Computed values

Mg3Zr intermetallic (No. 123) | DFT (PBEsol) | resistivity times mean free path, ρλ (along c) 30.70 10⁻¹⁶ Ω m²
Ca3Ag2Al intermetallic (No. 123) | r2SCAN meta-GGA | resistivity times mean free path, ρλ (along c) 19.16 10⁻¹⁶ Ω m²
PtGa intermetallic (No. 194) | r2SCAN meta-GGA | resistivity times mean free path, ρλ (along c) 26.66 10⁻¹⁶ Ω m²
Lu2SbO2 (No. 139) | DFT (PBEsol) | resistivity times mean free path, ρλ (along c) 3672 10⁻¹⁶ Ω m²
Hf4ZnGa intermetallic (No. 97) | r2SCAN meta-GGA | resistivity times mean free path, ρλ (along c) 8.822 10⁻¹⁶ Ω m²
Hf2NbC2 (hafnium niobium carbide) (No. 166) | r2SCAN meta-GGA | resistivity times mean free path, ρλ (along c) 13.18 10⁻¹⁶ Ω m²
SrCuGa intermetallic (No. 194) | DFT (PBEsol) | resistivity times mean free path, ρλ (along c) 11.72 10⁻¹⁶ Ω m²
Ca2AgY intermetallic (No. 99) | DFT (PBEsol) (remark: doubtful) | resistivity times mean free path, ρλ (along c) 17.12 10⁻¹⁶ Ω m²
BaZnGa (P4/nmm) | DFT (PBEsol) | resistivity times mean free path, ρλ (along c) 70.79 10⁻¹⁶ Ω m² | Poisson's ratio (Hill average) 0.240 | longitudinal speed of sound in a polycrystal 2.938 km/s | transverse speed of sound in a polycrystal 1.719 km/s | elastic Debye temperature 191.5 K
PtIrSi (platinum iridium silicide) (No. 129) | r2SCAN meta-GGA | resistivity times mean free path, ρλ (along c) 13.54 10⁻¹⁶ Ω m²
Hf2PdPt3 (P4mm), on the lattice of Hf2PdAu3 | DFT (PBEsol) | resistivity times mean free path, ρλ (along c) 18.51 10⁻¹⁶ Ω m²
TiMoZn4 intermetallic (No. 123) | r2SCAN meta-GGA | resistivity times mean free path, ρλ (along c) 39.74 10⁻¹⁶ Ω m²
SrPdAs (strontium palladium arsenide) (No. 194) | r2SCAN meta-GGA | resistivity times mean free path, ρλ (along c) 75.82 10⁻¹⁶ Ω m²
AgIr2Sn2 intermetallic (No. 164) | SOGGA11 | resistivity times mean free path, ρλ (along c) 20.64 10⁻¹⁶ Ω m²
TiAgGa intermetallic (No. 129) | r2SCAN meta-GGA | resistivity times mean free path, ρλ (along c) 20.82 10⁻¹⁶ Ω m²
LaMo2Si2N (No. 139) | r2SCAN meta-GGA | resistivity times mean free path, ρλ (along c) 102.7 10⁻¹⁶ Ω m²
CaAgIn intermetallic (No. 139), with the lattice vectors of CaMgIn | DFT (PBEsol) | resistivity times mean free path, ρλ (along c) 20.54 10⁻¹⁶ Ω m²
Hf3NbAl2 intermetallic (No. 164) | r2SCAN meta-GGA | resistivity times mean free path, ρλ (along c) 11.79 10⁻¹⁶ Ω m²
NbTi2C2N (P3m1), on the lattice of HfTi2C2N | DFT (PBEsol) | resistivity times mean free path, ρλ (along c) 13.28 10⁻¹⁶ Ω m²
ordered Mg1.5Cd0.5Cu (No. 123) | r2SCAN meta-GGA | resistivity times mean free path, ρλ (along c) 9.291 10⁻¹⁶ Ω m²
BaCaAuGa (R3m), on the lattice of BaCaIrGa | r2SCAN meta-GGA | resistivity times mean free path, ρλ (along c) 27.61 10⁻¹⁶ Ω m²
Y3Ru2Cd intermetallic (No. 123), with the lattice vectors of Y3Ru2In | DFT (PBEsol) | resistivity times mean free path, ρλ (along c) 14.15 10⁻¹⁶ Ω m²
BaAuZn2Sn (I4mm) | r2SCAN meta-GGA | resistivity times mean free path, ρλ (along c) 18.55 10⁻¹⁶ Ω m²
LaSi2Al2 (No. 139) | DFT (PBEsol) | resistivity times mean free path, ρλ (along c) 6.698 10⁻¹⁶ Ω m²
Y3PtZn2 (P4/mmm) | r2SCAN meta-GGA | resistivity times mean free path, ρλ (along c) 19.55 10⁻¹⁶ Ω m²
YPtGe3 (I4mm) | r2SCAN meta-GGA | resistivity times mean free path, ρλ (along c) 42.95 10⁻¹⁶ Ω m²
BaCd2AgGe (barium cadmium silver germanide) (No. 107) | r2SCAN meta-GGA | resistivity times mean free path, ρλ (along c) 16.70 10⁻¹⁶ Ω m²
Au4Zn intermetallic (No. 139) | r2SCAN meta-GGA | resistivity times mean free path, ρλ (along c) 10.14 10⁻¹⁶ Ω m²
Sr2Rh3Al intermetallic (No. 166) | r2SCAN meta-GGA | resistivity times mean free path, ρλ (along c) 17.84 10⁻¹⁶ Ω m²
CaPtAs (P-6m2) | DFT (PBEsol) | resistivity times mean free path, ρλ (along c) 20.88 10⁻¹⁶ Ω m²
CuTiSn intermetallic (No. 186) | r2SCAN meta-GGA | resistivity times mean free path, ρλ (along c) 10.71 10⁻¹⁶ Ω m²
Ba2N (P4/nmm) | r2SCAN meta-GGA | resistivity times mean free path, ρλ (along c) 376.1 10⁻¹⁶ Ω m²